{"compound": "gas-phase abstraction from Ta(CH3)3Cl2 by CH3 to form Ta(CH2)(CH3)2Cl2 and CH4", "method": "ωB97X-D3(BJ)", "Hirshfeld charge of Ta in the first product [e]": 0.65, "length of the newly formed C–H bond in the second product [angstrom]": 1.10, "BO_Mayer(C–H) of the new bond in product 2": 1.00, "net charge on C in the second product from Hirshfeld population analysis [e]": -0.17}